DFT results

Q: What does SCAN give for RuCuAl4 [P4/mmm] (-1.5% biaxial strain in the (110) plane)?
A: The density of states within about 0.2 eV of the Fermi level is 0.322 states/eV per atom.

Q: What does LDA give for cubic CsAu [Pm-3m] (uniaxial strain ε = -0.75% along [111]) (remark: doubtful)?
A: The mean electronic relative permittivity is 7.194 and the long-wavelength refractive index (mean over directions) is 2.682.

Q: What does LDA give for tetragonal Ca₂FeNbO₆ [P4/mmm]?
A: The density of states within about 0.2 eV of the Fermi level is 0.285 states/eV per atom and the spin polarisation near the Fermi level is -59.29 %.

Task: estimate the PBEsol result for orthorhombic CdHgZnTe₃ [Imm2] ((001)-plane biaxial strain: +1.5%) (remark: doubtful: the gap is so narrow that the bands may be inverted).
Answer: hole mass (harmonic mean over directions) 0.074 m_e